We ran DFT-r2SCAN on a neutral Se vacancy defect (next to 1 V and 2 W) in a sheet of WMoVSe<sub>6</sub> (27-site supercell) and found that its thickness t measured between outermost atomic centres is 3.416 Å, its average nearest-neighbor outward relaxation at the defect site is 0.043 Å and its maximum host-atom displacement Δr<sub>max</sub> is 0.110 Å.
We ran DFT-r2SCAN on the (100) tetragonal Ag<sub>2</sub>HgGeTe<sub>4</sub> surface [I-42m, no. 121] (9.5 Å thick film) and found that its E<sub>surf</sub> is 0.38 J m⁻².
We ran DFT-PBEsol on Rh-site Ir in triclinic CrRh<sub>2</sub>Se<sub>4</sub> [P-1, no. 2] (1 out of 8) and found that its substitution energy E<sub>sub</sub> is 0.63 eV.
We ran SCAN+rVV10 on MnPd5 [Amm2] and found that its electronic DOS in a window of about ±0.4 eV centered on the Fermi energy is 1.143 states/eV per atom and its largest atomic spin magnetic moment is 4.145 μ_B.
When Sr2MgAu [P4/mmm] is calculated with DFT-PBEsol, the enthalpy of formation is -0.37 eV/atom.
We ran DFT-HSE06 on Ca-site Zn in rhombohedral CaCrF<sub>6</sub> [R-3, no. 148] (1 out of 4) and found that its calculated HOMO-LUMO energy gap ΔE<sub>HL</sub> is 3.094 eV, its net spin magnetisation per cell is 8 μ_B and its largest atomic spin magnetic moment is 1.936 μ_B.
We ran DFT (LDA) on Ti-site Bi in tetragonal HfTi<sub>4</sub>N<sub>4</sub> [I4/m, no. 87] (1 out of 16) and found that its electronic DOS in a window of about ±0.4 eV centered on the Fermi energy is 0.470 states/eV per atom.
When the (001) orthorhombic Hf<sub>3</sub>CoGe<sub>2</sub> surface [Pnma, no. 62] (15.4 Å thick film) is calculated with DFT-r2SCAN, the avg. NN distance r<sub>NN</sub> is 2.518 Å, the film thickness t from the outermost nuclear positions is 14.36 Å and the smallest interatomic separation is 2.325 Å.